First-principles data

According to PBEsol+D3(BJ), Zn2InAl3O8 (Cm) (remark: doubtful) has a mh* (harmonic average over directions) of 2.177 m0. According to LAK, ScInN2 (R-3m) has a mh* (harmonic average over directions) of 0.446 m0. At the revTPSS level, HFeO2 (P-1) (under 4 GPa pressure) (remark: doubtful) shows a mh* (harmonic average over directions) of 2.335 m0. According to PW91, Ga4Al2PAs5 (Cm) ((100) plane strained biaxially by +3%) (remark: doubtful: the gap is so narrow that the bands may be inverted) has a mh* (harmonic average over directions) of 0.120 m0. At the rev-vdW-DF2 level, Al3B5N8 (Imm2) (at 1.5 GPa) (remark: doubtful) shows a mh* (harmonic average over directions) of 1.149 m0. According to AM05, MgNiO2 (P3m1) has a mh* (harmonic average over directions) of 1.612 m0 and a largest on-site spin moment of 1.553 Bohr magnetons. At the DFT-PBEsol level, Na5AgTe3 (P-62m) (remark: doubtful) shows a mh* (harmonic average over directions) of 0.792 m0. According to DFT-PBE, tungsten triselenide (WSe3) (P4/ncc) has a mh* (harmonic average over directions) of 1.109 m0. At the DFT-PBE level, NaCuTiN2 (P-4m2) shows a mh* (harmonic average over directions) of 1.479 m0. According to DFT-PBEsol, ordered AlP0.5As0.5 (R3m) has a mh* (harmonic average over directions) of 0.278 m0, a G_VRH of 42.51 GPa, a Hill Young's modulus EH of 108.2 GPa, a C11 of 144.3 GPa and a C12 of 51.22 GPa. At the DFT-PBEsol level, LaLuO3 (P3m1) shows a mh* (harmonic average over directions) of 1.082 m0. According to DFT-PBEsol, CaMgAsI (Pmm2) (remark: doubtful) has a mh* (harmonic average over directions) of 1.867 m0. At the DFT-PBEsol level, NaLi2CuO2 (I4mm) (remark: doubtful) shows a mh* (harmonic average over directions) of 2.268 m0. According to DFT-PBE, hafnium germanate (HfGeO4) (Cmmm) ((001) plane strained biaxially by +2%) has a mh* (harmonic average over directions) of 1.785 m0. At the DFT-PBE level, NaLiTe (P4/nmm) (remark: doubtful) shows a mh* (harmonic average over directions) of 0.473 m0. At the r2SCAN+D3(BJ) level, CdAlS2Cl (P2/m) shows a mh* (harmonic average over directions) of 0.850 m0. According to DFT-r2SCAN, strontium titanium oxide (SrTiO3) (P63/mmc) (uniaxial strain ε = +2% along [1-100]) has a mh* (harmonic average over directions) of 1.638 m0, a strain energy per atom of 2.994 meV atom⁻¹ and a uniaxial stress σ (positive in tension) of 4.016 GPa. According to DFT-PBEsol, calcite calcium carbonate has a mh* (harmonic average over directions) of 2.598 m0. According to PBE+D3(BJ), ordered SnS1.75Se0.25 (Pm) (uniaxial strain ε = -1.5% along [100]) (remark: doubtful) has a mh* (harmonic average over directions) of 0.730 m0. According to TPSS, Mg2GeSiO6 (Cc) (+2.4% uniaxial strain along [010]) has a mh* (harmonic average over directions) of 3.964 m0. At the DFT-PBEsol level, ScGaB2N4 (Amm2) (remark: doubtful) shows a mh* (harmonic average over directions) of 2.718 m0. At the rVV10 level, ordered W0.5Mo0.5Te2 (Pmmn) (+1.5% uniaxial deformation along [001], cell otherwise fixed) shows a mh* (harmonic average over directions) of 1.361 m0, a strain energy per atom of 2.123 meV atom⁻¹ and a uniaxial stress σ (positive in tension) of 1.683 GPa. At the DFT (LDA) level, Rb2PdC2 (P-3m1) (remark: doubtful) shows a mh* (harmonic average over directions) of 0.664 m0. According to DFT-PBEsol, Pb2AlTaO6 (P4/mmm) (-1% biaxial strain in the (001) plane) has a mh* (harmonic average over directions) of 0.515 m0.